With HSE06, we obtain for a phosphorus-on-arsenic substitution in cubic AsGa (neutral) a d(P–Ga) for the 4 closest Ga atoms of 2.39 angstrom and a force constant k of the P–Ga stretch (4 nearest Ga atoms) of 5.9 eV/Å².